First-principles data

crystal & space group & method & result \\
\hline
KV3O7 & C2/m & r2SCAN+U & calculated lowest direct bandgap 0.97 eV \\
MgAu3Ga & Pmmn & r²SCAN & Bader volume averaged over Mg sites 6.0 Å3; Bader volume averaged over Au sites 23.5 Å3; Bader volume averaged over Ga sites 14.7 Å3 \\